Crystal, Space group, Method, Result
Co₇Ga, "Fm3̄m, #225", DFT-HSE06, ΔE_f -0.18 eV/atom
Zr₃PdZn₂, "P4mm, #99", MACE-MPA-0 (machine-learned potential), cell volume per atom 18.8 Å³/atom